Relaxed structures from a DFT study of Mn on Al's site at the Al core of the 90° Shockley partial in AlAs (F-43m)

They can include metastable forms and reference structures, such as a clean host or a free molecule. Learned potentials proposed many of the starting structures, and made any amorphous part.

The defect in the dipole's cell (Al287As288Mn, net moment 4 μB), relaxed in r2SCAN:
576
Lattice="19.6482 -19.728 0.0167 22.0094 19.728 -0.0284 0 0 16.0645" pbc="T T T"
As 15.689 -13.562 0.015
Al 18.013 -12.738 0.013
As 10.991 -10.286 0.027
As 17.978 -10.271 0.012
Al 20.302 -9.454 0.007
As 20.331 -6.989 0.01
As 27.206 -7.021 0.002
Al 8.606 -6.159 0.018
Al 22.652 -6.167 0.003
Al 29.511 -6.235 0.02
As 29.547 -3.79 0.005
As 8.519 -3.706 0.019
As 22.774 -3.702 0
As 36.256 -3.747 0.017
Al 3.836 -2.866 0.008
Al 8.004 0.424 0.007
As 35.484 2.826 0.015
As 21.18 2.875 -0.005
As 14.421 3.066 0.006
Al 23.519 3.708 -0.009
Al 37.805 3.698 -0.007
Al 16.703 3.795 0.025
As 30.656 6.099 0.034
As 16.766 6.231 0.018
As 23.632 6.167 -0.001
Al 32.997 6.95 0.012
Al 12.17 7.027 0.002
Al 19.063 7.026 0.008
Al 25.966 6.976 0.003
As 25.998 9.441 0
As 12.16 9.458 0
As 19.073 9.476 0.009
Al 14.462 10.254 0.033
Al 21.375 10.297 0
Al 28.326 10.259 0.011
As 28.296 12.725 -0.003
As 21.331 12.756 -0.005
Al 16.71 13.535 0.008
Al 23.639 13.575 -0.009
As 23.532 16.036 -0.022
Al 18.873 16.851 -0.014
Al 30.647 3.612 0.084
As 14.426 12.695 0.07
Al 31.84 -3.002 0.174
Al 13.932 0.692 0.295
As 32.23 -0.633 0.534
Al 11.611 0.609 1.495
As 12.265 -3.621 1.901
As 34.757 -0.507 1.934
Al 24.341 0.421 1.928
As 22.056 19.314 1.944
As 17.002 -16.845 2.016
Al 19.314 -16.021 2.011
As 19.19 -13.56 2.014
As 26.081 -13.526 1.989
Al 14.484 -12.769 2.025
Al 21.501 -12.744 2.007
As 14.475 -10.281 2.016
As 21.454 -10.283 2.012
As 28.342 -10.265 2.003
Al 23.762 -9.462 2.006
Al 30.655 -9.497 2.018
Al 9.828 -9.424 2.037
Al 16.809 -9.445 2.019
As 30.644 -7.069 2.015
As 16.84 -6.967 2.02
As 23.778 -7.003 2.01
As 9.839 -6.931 2.024
Al 19.18 -6.156 2.015
Al 26.085 -6.189 2.006
Al 12.19 -6.098 1.972
As 5.04 -3.68 2.027
As 19.299 -3.688 2.015
As 26.169 -3.728 2.002
Al 21.646 -2.863 2.002
Al 28.476 -2.934 2.004
Al 35.144 -2.907 2.039
Al 7.363 -2.806 2.048
Al 14.682 -2.824 1.999
As 28.781 -0.476 1.955
As 21.972 -0.409 1.979
Al 4.676 0.418 2.028
Al 17.509 0.423 2.035
Al 39.367 0.427 1.964
As 4.252 2.863 1.993
As 17.772 2.88 2.02
As 24.685 2.869 1.989
As 10.991 2.954 1.968
Al 34.222 3.555 2.033
Al 20.074 3.714 2.015
Al 27.061 3.665 1.994
Al 6.508 3.758 1.959
Al 13.252 3.825 2.002
As 27.141 6.137 2.005
As 34.159 6.063 2.011
As 20.182 6.172 2.014
As 13.306 6.256 2.02
Al 29.491 6.942 2.045
Al 8.723 7.027 1.969
Al 15.613 7.018 2.025
Al 22.493 7.003 2.009
As 29.514 9.43 2.02
As 15.617 9.458 2.034
As 22.524 9.464 2.009
Al 17.912 10.28 2.017
Al 24.842 10.286 2.007
As 17.868 12.731 2.015
As 24.813 12.751 2.002
Al 20.16 13.565 2.003
Al 27.133 13.583 2.006
As 20.046 16.021 1.989
Al 22.335 16.855 1.981
Al 32.929 -6.249 2.111
As 7.05 -0.35 2.12
As 15.228 -0.415 2.064
As 31.777 2.756 2.133
As 32.89 -3.816 2.209
Al 31.057 0.378 2.378
As 11.838 -0.418 3.744
Al 27.657 0.411 3.905
Al 35.893 0.405 3.897
As 20.46 -16.854 4.024
Al 22.758 -16.027 4.019
As 15.698 -13.558 4.029
As 22.643 -13.57 4.02
Al 18.022 -12.735 4.024
Al 24.938 -12.743 4.013
As 10.994 -10.294 4.037
As 17.982 -10.269 4.024
As 24.889 -10.293 4.018
Al 20.306 -9.454 4.021
Al 27.188 -9.485 4.011
Al 13.318 -9.42 4.024
As 20.329 -6.989 4.022
As 27.18 -7.048 4.015
As 13.336 -6.931 4.011
Al 29.495 -6.323 4.017
Al 22.65 -6.169 4.018
Al 15.688 -6.124 4.034
Al 8.683 -6.028 4.031
As 29.486 -3.909 3.994
As 15.786 -3.65 4.049
As 22.758 -3.706 4.015
As 36.29 -3.746 4.037
As 8.715 -3.509 4.029
Al 3.795 -2.88 4.019
Al 18.166 -2.85 4.032
Al 25.08 -2.884 4.007
Al 11.193 -2.785 3.951
As 3.462 -0.427 3.983
As 25.348 -0.426 3.985
As 38.258 -0.41 3.977
Al 1.144 0.42 3.988
Al 20.882 0.424 4.028
As 28.206 2.83 4.028
As 14.34 2.876 3.983
As 21.204 2.875 4.018
As 35.498 2.853 4.026
As 7.577 3.016 3.992
Al 16.633 3.705 4.019
Al 23.536 3.707 4.003
Al 37.822 3.705 3.998
Al 9.867 3.812 3.974
As 16.728 6.162 4.025
As 23.649 6.172 4.011
As 9.866 6.251 3.973
Al 32.998 6.941 4.019
Al 12.162 7.04 4.019
Al 19.031 6.987 4.019
Al 25.981 6.993 4.009
As 19.055 9.442 4.019
As 12.155 9.473 4.021
As 26.023 9.466 4.011
Al 14.466 10.242 4.044
Al 21.358 10.276 4.015
Al 28.355 10.305 4.018
As 21.316 12.734 4.01
As 28.361 12.794 4.007
Al 16.724 13.533 4.03
Al 23.621 13.557 4.006
As 23.502 16.014 3.994
Al 18.898 16.861 3.999
As 18.533 -0.404 4.087
Al 14.105 0.407 4.075
Al 30.634 3.599 4.127
As 30.653 6.088 4.074
As 14.447 12.675 4.074
Al 31.706 -3.03 4.22
Al 8.064 0.615 4.216
As 31.195 -0.614 4.744
Al 10.367 0.62 5.365
As 28.88 -0.615 5.762
As 34.871 -0.46 5.928
As 10.991 2.944 5.942
As 16.991 -16.845 6.043
Al 19.308 -16.021 6.041
As 19.185 -13.559 6.038
As 26.075 -13.527 6.038
Al 14.523 -12.725 6.038
Al 21.498 -12.745 6.035
As 14.493 -10.251 6.034
As 21.45 -10.283 6.034
As 28.341 -10.261 6.021
Al 23.759 -9.467 6.031
Al 30.649 -9.479 6.041
Al 9.83 -9.424 6.04
Al 16.825 -9.436 6.035
As 16.854 -6.968 6.036
As 23.771 -7.009 6.03
As 30.643 -7.045 6.045
As 9.839 -6.931 6.034
Al 19.19 -6.157 6.034
Al 26.081 -6.213 6.027
Al 12.182 -6.078 6.034
As 26.15 -3.76 6.02
As 5.007 -3.715 6.019
As 19.309 -3.695 6.037
As 12.24 -3.59 6.043
Al 28.465 -3.032 5.991
Al 21.651 -2.867 6.029
Al 35.142 -2.923 6.031
Al 7.317 -2.827 6.009
As 6.752 -0.426 6.021
As 21.975 -0.415 6.044
Al 4.485 0.408 6.032
Al 24.303 0.438 6.011
Al 39.381 0.431 5.982
As 4.23 2.869 6.019
As 17.744 2.87 6.031
As 24.667 2.883 6.022
Al 13.271 3.745 5.988
Al 20.059 3.701 6.022
Al 27.028 3.698 6.011
Al 34.306 3.687 6.047
Al 6.495 3.754 6.021
As 13.298 6.194 6.007
As 20.172 6.162 6.025
As 27.13 6.161 6.025
As 34.209 6.154 6.028
Al 8.719 7.026 5.986
Al 15.598 6.993 6.031
Al 22.486 6.99 6.018
As 15.61 9.438 6.047
As 29.511 9.447 6.031
As 22.517 9.451 6.021
Al 17.91 10.256 6.028
Al 24.836 10.27 6.018
As 17.876 12.704 6.026
As 24.799 12.732 6.012
Al 20.161 13.557 6.02
Al 27.118 13.557 6.006
As 20.05 16.015 6.009
Al 22.337 16.854 6.005
As 22.072 19.317 5.993
Al 32.946 -6.271 6.096
Al 14.642 -2.794 6.077
Al 17.351 0.427 6.095
Al 29.479 6.966 6.055
As 32.915 -3.834 6.162
As 14.97 -0.347 6.226
As 31.964 2.827 6.152
Al 32.633 0.444 6.428
As 10.209 -0.416 7.632
Al 10.825 -2.79 7.941
As 25.523 -0.418 7.948
Al 27.916 0.417 7.886
Al 35.979 0.392 7.913
Al 9.884 3.79 7.936
As 22.655 -13.566 8.046
Al 18.018 -12.734 8.048
As 17.98 -10.267 8.047
As 24.91 -10.271 8.043
Al 20.304 -9.451 8.043
Al 27.215 -9.459 8.037
Al 13.319 -9.424 8.046
As 20.332 -6.985 8.045
As 27.228 -7.004 8.037
As 13.348 -6.94 8.036
Al 8.607 -6.152 8.04
Al 22.654 -6.164 8.039
Al 29.537 -6.207 8.048
Al 15.698 -6.14 8.05
As 36.282 -3.782 8.029
As 8.518 -3.695 8.024
As 22.774 -3.698 8.036
As 29.603 -3.743 8.036
Al 3.813 -2.88 8.035
Al 25.1 -2.866 8.02
As 38.295 -0.427 7.998
Al 7.927 0.38 7.979
Al 20.84 0.426 8.042
As 7.651 2.855 7.984
As 21.179 2.874 8.038
As 28.241 2.855 7.994
As 14.398 3.007 8.021
Al 23.515 3.71 8.028
Al 37.82 3.707 8.03
Al 16.681 3.765 8.034
As 9.861 6.227 7.984
As 16.751 6.206 8.04
As 23.63 6.168 8.033
Al 12.163 7.012 8.004
Al 19.049 7.011 8.034
Al 25.964 6.979 8.035
Al 32.997 6.957 8.035
As 12.157 9.445 8.017
As 25.997 9.443 8.032
As 19.064 9.462 8.04
Al 21.367 10.283 8.031
Al 28.326 10.261 8.039
As 21.322 12.741 8.03
As 28.296 12.727 8.021
Al 16.723 13.501 8.03
Al 23.63 13.56 8.022
As 23.515 16.019 8.014
Al 18.893 16.836 8.019
As 20.471 -16.853 8.054
Al 22.771 -16.027 8.053
As 15.692 -13.557 8.051
Al 24.95 -12.725 8.05
As 10.991 -10.28 8.053
As 15.81 -3.675 8.061
Al 18.176 -2.866 8.053
As 3.481 -0.426 8.092
As 18.499 -0.417 8.08
Al 1.147 0.418 8.06
As 35.495 2.831 8.051
Al 30.647 3.621 8.108
As 30.656 6.105 8.061
Al 14.46 10.24 8.054
As 14.431 12.682 8.093
Al 31.926 -3.013 8.231
Al 13.902 0.622 8.301
As 32.489 -0.606 8.729
Al 11.551 0.632 9.378
As 34.77 -0.607 9.803
As 28.819 -0.473 9.941
As 10.998 2.985 9.929
As 26.106 -13.577 10.042
As 21.457 -10.281 10.048
As 28.347 -10.291 10.04
Al 23.765 -9.458 10.048
Al 30.654 -9.512 10.04
As 30.64 -7.082 10.042
As 23.786 -6.999 10.043
As 9.835 -6.932 10.047
Al 26.094 -6.187 10.039
Al 12.166 -6.038 10.013
As 5.015 -3.702 10.048
As 26.184 -3.724 10.026
As 12.192 -3.525 9.953
Al 21.649 -2.864 10.042
Al 28.493 -2.932 10.032
As 21.982 -0.411 10.032
Al 24.345 0.424 9.968
Al 39.344 0.431 10.026
As 4.293 2.863 10.038
As 24.684 2.872 10.024
Al 6.582 3.694 10.013
Al 20.055 3.709 10.048
Al 27.059 3.669 10.027
Al 13.246 3.863 9.976
As 27.139 6.139 10.037
As 34.155 6.074 10.038
As 20.169 6.168 10.045
As 13.304 6.283 10.033
Al 8.741 6.995 10.014
Al 15.615 7.022 10.042
Al 22.483 6.996 10.042
As 29.513 9.433 10.049
As 22.516 9.457 10.042
Al 17.914 10.276 10.049
Al 24.835 10.276 10.039
As 24.802 12.739 10.033
Al 20.16 13.557 10.039
Al 27.122 13.563 10.03
As 20.044 16.014 10.032
Al 22.334 16.85 10.023
As 22.026 19.307 10.029
As 17.003 -16.842 10.059
Al 19.316 -16.017 10.059
As 19.189 -13.558 10.054
Al 14.483 -12.767 10.058
Al 21.501 -12.741 10.05
As 14.474 -10.28 10.054
Al 9.829 -9.424 10.063
Al 16.81 -9.449 10.056
As 16.844 -6.974 10.064
Al 32.933 -6.3 10.144
Al 19.183 -6.161 10.055
As 19.305 -3.695 10.065
Al 35.149 -3.037 10.053
Al 7.337 -2.86 10.052
Al 14.635 -2.827 10.054
As 7.05 -0.405 10.112
Al 4.668 0.415 10.075
Al 17.433 0.427 10.115
As 17.741 2.878 10.052
Al 34.208 3.575 10.055
Al 29.488 6.947 10.073
As 15.617 9.459 10.06
As 17.868 12.726 10.053
As 15.103 -0.404 10.178
As 31.766 2.779 10.165
As 32.888 -3.869 10.269
Al 31.065 0.404 10.441
As 10.973 -0.247 11.743
Al 27.693 0.403 11.919
Al 24.954 -12.762 12.048
As 24.896 -10.308 12.05
Al 27.194 -9.499 12.045
As 27.18 -7.06 12.046
As 13.323 -6.911 12.034
Al 22.653 -6.17 12.049
As 29.479 -3.921 12.023
As 22.769 -3.709 12.043
As 8.625 -3.608 12.048
Al 25.089 -2.883 12.031
Al 10.987 -2.73 11.974
As 3.502 -0.432 12.046
As 25.38 -0.426 12.004
As 38.129 -0.418 11.97
Al 1.165 0.421 12.043
Al 35.738 0.409 11.966
Al 8.341 0.485 12.029
As 7.738 2.883 12.026
As 21.19 2.874 12.049
As 35.465 2.857 12.046
As 14.286 2.987 12.019
Al 16.622 3.732 12.042
Al 23.529 3.703 12.037
Al 37.808 3.695 12.029
Al 9.993 3.761 12.021
As 9.897 6.206 12.019
As 23.641 6.166 12.044
Al 12.172 7.05 12.047
Al 25.974 6.982 12.045
As 12.155 9.478 12.049
As 26.012 9.452 12.044
As 21.317 12.737 12.048
As 28.332 12.763 12.037
Al 23.625 13.558 12.041
As 23.51 16.016 12.031
Al 18.878 16.857 12.031
As 20.484 -16.853 12.06
Al 22.787 -16.032 12.056
As 15.685 -13.568 12.061
As 22.653 -13.576 12.055
Al 18.012 -12.743 12.059
As 10.99 -10.29 12.067
As 17.98 -10.278 12.058
Al 20.303 -9.46 12.055
Al 13.31 -9.408 12.052
As 20.335 -6.997 12.055
Al 29.495 -6.337 12.05
Al 8.652 -6.097 12.059
Al 15.681 -6.125 12.07
As 36.273 -3.75 12.095
As 15.765 -3.65 12.088
Al 3.808 -2.887 12.056
Al 18.152 -2.856 12.07
As 18.503 -0.405 12.131
Al 20.87 0.424 12.067
Al 13.88 0.577 12.054
As 28.209 2.829 12.055
As 30.647 6.103 12.104
As 16.722 6.184 12.056
Al 32.995 6.945 12.053
Al 19.03 6.995 12.051
As 19.055 9.45 12.056
Al 14.471 10.231 12.078
Al 21.359 10.278 12.05
Al 28.342 10.282 12.052
As 14.447 12.66 12.116
Al 16.719 13.524 12.07
Al 30.625 3.621 12.164
Al 31.695 -3.043 12.265
As 31.166 -0.625 12.734
As 28.873 -0.631 13.792
Al 12.158 -6.062 14.047
As 26.138 -3.767 14.046
As 12.159 -3.557 14.034
Al 28.451 -3.049 14.024
As 34.788 -0.454 14.009
As 7.049 -0.394 13.974
Al 4.677 0.416 14.008
Al 24.329 0.431 14.033
Al 39.307 0.421 13.995
As 4.297 2.863 14.035
As 11.056 2.921 14.046
As 24.67 2.878 14.049
Al 6.584 3.697 14.038
Al 27.032 3.688 14.046
Al 8.743 7.004 14.024
As 24.806 12.739 14.046
Al 27.127 13.563 14.046
As 20.044 16.032 14.042
Al 22.336 16.861 14.036
As 22.029 19.319 14.006
As 16.981 -16.849 14.065
Al 19.303 -16.029 14.063
As 19.179 -13.568 14.067
As 26.109 -13.573 14.05
Al 21.493 -12.752 14.061
Al 14.516 -12.73 14.07
As 14.49 -10.255 14.055
As 21.447 -10.291 14.063
As 28.346 -10.282 14.054
Al 23.755 -9.471 14.053
Al 30.65 -9.49 14.078
Al 9.828 -9.434 14.079
Al 16.823 -9.443 14.065
As 30.633 -7.058 14.082
As 16.857 -6.976 14.061
As 23.767 -7.015 14.058
As 9.828 -6.944 14.07
Al 32.935 -6.281 14.133
Al 19.193 -6.165 14.061
Al 26.076 -6.219 14.055
As 5.026 -3.701 14.06
As 19.317 -3.703 14.058
Al 7.349 -2.851 14.054
Al 21.659 -2.872 14.054
Al 35.1 -2.912 14.087
Al 14.564 -2.806 14.087
As 21.998 -0.421 14.058
Mn 11.729 0.486 14.145
Al 17.282 0.469 14.089
As 17.717 2.896 14.058
Al 20.052 3.705 14.051
Al 34.282 3.683 14.09
Al 13.266 3.85 14.07
As 20.168 6.167 14.058
As 27.131 6.153 14.058
As 34.202 6.151 14.061
As 13.32 6.275 14.054
Al 15.624 7.027 14.075
Al 22.486 6.991 14.052
Al 29.477 6.963 14.095
As 29.506 9.442 14.067
As 15.622 9.463 14.089
As 22.519 9.454 14.055
Al 17.918 10.278 14.066
Al 24.839 10.273 14.053
As 17.875 12.726 14.072
Al 20.161 13.572 14.054
As 32.886 -3.851 14.203
As 14.772 -0.316 14.185
As 31.941 2.841 14.172
Al 32.513 0.441 14.452
As 10.255 -0.485 15.902
Al 27.935 0.401 15.933
Al 24.948 -12.731 16.044
As 13.348 -6.951 16.036
As 15.804 -3.668 16.045
Al 10.841 -2.846 16.045
As 3.57 -0.405 16.047
As 18.495 -0.412 16.035
As 25.532 -0.423 15.98
As 38.252 -0.42 16.024
Al 1.191 0.418 16.037
Al 20.845 0.427 16.034
Al 35.905 0.365 16.046
As 28.244 2.844 16.029
Al 9.94 3.788 16.017
As 9.875 6.227 16.037
As 20.478 -16.857 16.063
Al 22.779 -16.037 16.058
As 22.656 -13.575 16.062
As 24.902 -10.279 16.058
Al 27.204 -9.468 16.059
Al 13.32 -9.432 16.065
Al 15.695 -6.139 16.062
Al 18.173 -2.864 16.058
Al 25.099 -2.869 16.052
As 7.686 2.883 16.054
